- interstitial C at an asymmetric Σ75 (3 -4 0)/(2 -11 10) GB in fcc Rh, 52.2°, MLIP stability rank 45/141 (rank 1 most stable), solute coverage 0.92 atoms/nm²: PBEsol (remark: not checked against measurements) segregation energy vs. lowest-energy bulk site in Rh (E<sub>seg</sub> < 0: bound) -0.21 eV